Calculated properties

HISS+SOC predicts that a slab model of the (100) surface of BiIn2Sr (film thickness ~10 Å, plane indexed on the ordered lattice) has a calculated band-gap energy of 0.00 eV.

optB88-vdW gives a neutral Zn-on-S antisite in gunningite (H2ZnSO5) (relative to the pure elements, supercell of 36 atoms) (remark: doubtful: it includes the strain energy of another functional's geometry) a ΔE_f of 7.74 eV.

SevenNet-0 (machine-learned potential) predicts that Nb2Zr2CN3 (space group R3m) has an enthalpy of formation of -1.19 eV atom⁻¹.

DFT (r2SCAN) gives the (001) surface of RbLiBr2 (space group Immm) (7.7 Å film) a CBM depth below vacuum of 1.81 eV.

DFT (r2SCAN) gives ramsdellite titanium dioxide a median optical excitation energy of 6.066 eV.

SCAN gives the neutral I self-interstitial in AlRaO6I (space group P312) (relative to the pure elements, supercell of 27 atoms) (remark: doubtful: it includes the strain energy of another functional's geometry) a ΔE_f of 3.79 eV.

hybrid DFT (HSE06) predicts that a neutral P vacancy (site 3 of 4) in Nb5TaAs2P4 (space group P1) (relative to the pure elements, supercell of 48 atoms) (remark: doubtful: it includes the strain energy of another functional's geometry) has a ΔE_f of 4.67 eV.

SCAN gives a neutral Si vacancy (site 2 of 2) in GeSiO4 (space group Pmmm) (relative to the pure elements, supercell of 48 atoms) (remark: doubtful: it includes the strain energy of another functional's geometry) a ΔE_f of 15.12 eV.

hybrid DFT (HSE06) predicts that a neutral Se vacancy (site 2 of 2) in Cd4MgS3Se2 (space group P1) (30 atoms/cell) has a calculated largest energy gap near the Fermi level of 1.995 eV and a calculated E_LUMO − E_HOMO of 1.995 eV.

hybrid DFT (HSE06) gives a sheet of γ-PdCl2 (space group P21/c) (4 layers) a calculated band-gap energy of 2.12 eV.

HISS predicts that the (100) facet of Fe2YGe2 (space group I4/mmm) (5.9 Å thick layer) has a net spin moment of 1.04 μB per atom.

r2SCAN+D3(BJ)-ATM+SOC predicts that the (100) facet of BiInAu2Ba (space group I-4m2) (4.7 Å thick layer) has a work function φ of 3.41 eV.

SevenNet-0 (machine-learned potential) gives the (110) facet of AgYMg2 (space group F-43m) (5.0 Å thick layer) a γ_surf of 0.62 J/m².

PBEsol+DMFT gives TiCoNi2 (space group P4/mmm) a long-time d-shell moment in the paramagnet (maximum over sites) of 0.308 μ_B and a largest instantaneous d-shell magnetic moment of 1.614 μ_B.

DFT (r2SCAN) gives the (100) facet of AlPd7Ge2 (space group I4/mmm) (6.0 Å thick layer) a work function φ of 4.70 eV.

BEEF-vdW predicts that a neutral Zn vacancy in ZnRu5Nb4 (space group P4/mmm) (relative to the pure elements, supercell of 40 atoms) (remark: doubtful: it includes the strain energy of another functional's geometry) has a ΔE_f of 1.70 eV.

DFT (r2SCAN) predicts that the (100) surface of CoNiCu (space group P4/nmm) (4.9 Å film) has a calculated band-gap energy of 0.00 eV.

hybrid DFT (HSE06) gives Al2Co4ScZr (space group P4/mmm) (remark: doubtful) an enthalpy of formation of -0.46 eV atom⁻¹.

HISS gives the (001) facet of NiPd4Fe4 (space group I4/mmm) (3.6 Å thick layer) a net spin moment of 1.81 μB per atom.

SOGGA gives RbSc5Te7Se (space group Cm) (remark: doubtful) an average electron effective mass of 0.49 mₑ.

hybrid DFT (HSE06) predicts that the (010) facet of GaMg2Ge (space group P21/m) (6.0 Å thick layer) (remark: doubtful: it includes the strain energy of another functional's geometry) has a γ_surf of 0.78 J/m².

DFT (r2SCAN) predicts that a neutral Zn vacancy in Mg2YPd4Zn (space group R-3m) (32-atom cell) has a near-Fermi-level density of states (DOS, window half-width ≈ 0.4 eV) of 0.407 states/eV per atom.

MACE-MPA-0 (machine-learned potential) gives a Ti-for-Ga substitution (site 1 of 2) in hexagonal gallium(III) sulfide (1 in every 12 substituted) a substitutional energy of -1.25 eV.

PET-OMat-S (machine-learned potential) gives V5Co8 (space group R-3m) a volume per atom of 11.6 Å3/atom.